1. alpha-alumina, complex formed by the hydrogen interstitial and a germanium atom occupying an aluminum lattice site (Hᵢ–Ge_Al), C3 geometry, q = -1: RPBE at r²SCAN's lattice bond length H-Ge (at the defect) 1.502 Å